Computed values

Task: estimate the DFT (PBE) result for lithium monoarsenide (LiAs) (P4/mmm).
Answer: resistivity times mean free path, ρλ (along c) 22.84 10⁻¹⁶ Ω m²

Q: What does DFT (PBE) give for AlB2-type zirconium diboride?
A: The resistivity times mean free path, ρλ (along c) is 24.43 10⁻¹⁶ Ω m².

Task: estimate the DFT (PBEsol) result for the calcium cobalt germanide CaCo2Ge2 (I4/mmm) (at the lattice parameters of YCo2Ge2).
Answer: resistivity times mean free path, ρλ (along c) 13.05 10⁻¹⁶ Ω m²

Q: What does r2SCAN+rVV10 give for beryllium (Be) (P63/mmc) (at 12 gigapascals)?
A: The resistivity times mean free path, ρλ (along c) is 24.51 10⁻¹⁶ Ω m².

Q: What does DFT (PBE) give for NbRu3Al2 (P-3m1)?
A: The resistivity times mean free path, ρλ (along c) is 17.55 10⁻¹⁶ Ω m².

Q: What does DFT (PBE) give for RhCo2Al3 (P-3m1)?
A: The resistivity times mean free path, ρλ (along c) is 17.21 10⁻¹⁶ Ω m².

Q: What does DFT (PBE) give for TiTaAl2 (P4/mmm)?
A: The resistivity times mean free path, ρλ (along c) is 10.88 10⁻¹⁶ Ω m².

Q: What does DFT (PBE) give for HfNb2N3 (I4/mmm)?
A: The resistivity times mean free path, ρλ (along c) is 37.68 10⁻¹⁶ Ω m².